PBEsol predicts that BiTi₂ (space group I4/mmm, no. 139) (+3% biaxial strain in the (100) plane, other dimensions held) has a density of states within about 0.2 eV of the Fermi level of 1.287 states/eV per atom, an energy relative to the unstrained cell of 24.10 meV/atom and a mean in-plane stress, positive in tension of 5.972 GPa. HSEsol gives MgCuGa (space group I4mm) (on the lattice of MgPdGa) a density of states within about 0.2 eV of the Fermi level of 0.275 states/eV per atom and a mean Fermi velocity of 10.62 10⁵ m/s.